Simulation summary

When a sheet of SnSSe [P2/m, #10] (2-layer stack) is calculated with rev-vdW-DF2, the E_vac − E_CBM is 5.53 eV. We ran DFT (r2SCAN) on the neutral point defect Pt_{Co} in Co₂PtCu₁₂Al [C2/m, #12] (relative to the pure elements, supercell of 32 atoms) (remark: doubtful) and found that its E_f is -0.99 eV.